With PBEsol, we obtain for AuSn4InSb4 (P2) (at 3 GPa) a distance from gold to the furthest atom in its first coordination sphere of 2.900 Å and a volumetric strain of -4.442 %.

With r2SCAN, we obtain for AuAg2Sn4 (C2/m) (+1.5% biaxial strain in the (001) plane) a distance from gold to the furthest atom in its first coordination sphere of 3.014 Å and a strain perpendicular to the (001) plane of -1.508 %.